Computed values

GGA-PBEsol gives Ir5RhCo10 in C222 a density of states N(E) averaged over approximately E$_{F}$ ± 0.4 eV of 1.472 states/eV per atom, a spin polarization ratio near the Fermi energy of -8.86 % and a maximum site-projected spin moment of 1.329 μB.
r²SCAN predicts that LiBi$_{4}$Sb$_{3}$O$_{14}$ in C2/c, no. 15 has a ⟨d$_{NN}$⟩ (Sb site, 6-fold coordination) of 1.992 Å.
GGA-PBEsol gives NaCa$_{2}$GaO$_{4}$ in I$\bar{4}$2m, no. 121 a ΔH$_{f}$ of -2.40 eV atom⁻¹.
PBEsol+DMFT gives bcc Fe in Im-3m (-0.8% uniaxial strain along [111]) a maximum PM-phase persistent d-shell moment of 1.629 μB and a max. d-shell μ$_{inst}$ of 2.269 μB.
LDA predicts that MgCoIrSn in F$\bar{4}$3m, no. 216 has an atomic volume of 14.3 Å^3/atom.
PET-OMAD-S (machine-learned potential) gives CaAuAs in I41md (remark: without LO-TO splitting) a highest phonon wavenumber at q = 0 (without LO–TO splitting) of 222 1/cm.
PBEsol+SOC predicts that MnFe$_{5}$Ga$_{4}$ in P4/mmm, no. 123 has a magnetic moment per atom of 0.43 μB per atom.
HISS predicts that La2TaN3O in Immm (remark: without LO-TO splitting) has a highest phonon wavenumber at q = 0 (without LO–TO splitting) of 677 1/cm.
r²SCAN gives YSO in P1, no. 1 an electron effective mass of 0.95 m0.
r²SCAN gives CuSbS in Pmn2$_{1}$, no. 31 a ΔH$_{f}$ of -0.14 eV atom⁻¹.
r²SCAN predicts that Nb2MnPd9 in P4/mmm has a lattice parameter along the a axis of 3.927 Å, a unit-cell edge length c of 11.81 Å, a crystal density of 10.92 g/cm3 and an average distance from each atom to its closest neighbor of 2.726 Å.
GGA-PBEsol gives aluminum tetraoxycarbide in Cmc2$_{1}$, no. 36 (+2.25% shear deformation between [010] and [100]) an electron effective mass of 0.38 m0.
r²SCAN gives CdSiCl$_{6}$ in R$\bar{3}$, no. 148 a ΔH$_{f}$ of -1.15 eV atom⁻¹.
GW (G₀W₀@r²SCAN) gives Cd3ZnSe4 in R3m a theoretical E$_{g}$ (direct) of 1.610 eV.
HSE06 predicts that Rh$_{3}$NiAl$_{6}$ in Amm2, no. 38 (pressurized to 8 GPa) has a theoretical electronic band gap of 0.00 eV.
PET-OMat-S (machine-learned potential) gives MnFe$_{2}$Co$_{4}$Pd$_{2}$ in P3m1, no. 156 a ΔH$_{f}$ of 0.09 eV atom⁻¹.